formula; symmetry; case; method; result
SbTe₂; C2/m; -; BEEF-vdW; density of states within about 0.2 eV of the Fermi level 0.484 states/eV per atom
GaNi₂Si; P4/mmm; -; DFT-r2SCAN; "density of states within about 0.2 eV of the Fermi level 0.236 states/eV per atom; mean Fermi velocity 8.094 10⁵ m/s; Drude plasma energy (mean over directions) 6.218 eV; Drude plasma energy (in the basal plane) 6.696 eV; Drude plasma energy (along c) 5.132 eV; resistivity times mean free path, ρλ (mean over directions) 11.02 10⁻¹⁶ Ω m²"
AuTa₄; Fmmm; (010)-plane biaxial strain: -3%, cell clamped out of plane; DFT-r2SCAN; "density of states within about 0.2 eV of the Fermi level 0.794 states/eV per atom; energy relative to the unstrained cell 50.41 meV/atom; mean in-plane stress, positive in tension -16.35 GPa"
Cu₂LaPt₃; P6/mmm; fixed LaNi₃Cu₂ cell; DFT (LDA); density of states within about 0.2 eV of the Fermi level 0.482 states/eV per atom
SnPbGe2; Pmc21; -0.8% biaxial strain in the (001) plane; DFT-PBEsol; "density of states within about 0.2 eV of the Fermi level 0.103 states/eV per atom; energy relative to the unstrained cell 1.289 meV/atom; mean in-plane stress, positive in tension -0.871 GPa"
Ga₃ScSe₂Te₄; R3m; fixed ScSb₃Se₂Te₄ cell; r2SCAN+SOC; density of states within about 0.2 eV of the Fermi level 0.330 states/eV per atom
F₂Rb; I4/mmm; [100] axis strained uniaxially by +1%; DFT-PBEsol; "density of states within about 0.2 eV of the Fermi level 1.251 states/eV per atom; mean Fermi velocity 1.502 10⁵ m/s; energy relative to the unstrained cell 0.122 meV/atom; uniaxial stress, positive in tension 0.275 GPa"
Ag₃Au; P6₃/mmc; -; PBEsol+SOC; density of states within about 0.2 eV of the Fermi level 0.306 states/eV per atom